Computed values

crystal & symmetry & system & functional & result \\
\hline
NaCl-type ScC & - & (0 0 1) surface, thickness t = 18.5 Å & DFT-r2SCAN & work function 4.32 eV \\
WMoS2Te2 & Cm & sheet, 2 layers & r²SCAN+D3(BJ) & mean electron mass 0.47 electron masses \\